Computed values

* C atom in an interstitial position near the boundary between nitrided SiO$_2$ and 4H-SiC polar faces, 0.6 Å into the amorphous SiO2 from interface 2, the C face, (000-1), of 4H-SiC against nitrided SiO2, bonded to 1 N + 1 O + 1 Si at charge +2, bonded to 1 N + 1 O + 2 Si at charge -2: HSE06 (remark: one site in one model; this method missed its lab check) Fermi contact term of the C$\bar{1}$3 hyperfine interaction on the highest-spin-density atom, charge state -1 76.5 MHz
* C dangling bond (backed by three Si) with added SH near the interface of Al2O3 on 4H-SiC(0001), 1.1 Å deep in 4H-SiC, interface 2, C-face (000$\bar{1}$) 4H-SiC/Al$_2$O$_3$: HSE06 (remark: one site in one model; the passivant doesn't stay bonded at the defect; the defect moves or rebonds away from this site; its depth differs with its charge; this method missed its lab check) Fermi contact term of the C$\bar{1}$3 hyperfine interaction on the highest-spin-density atom, charge state -1 141.7 MHz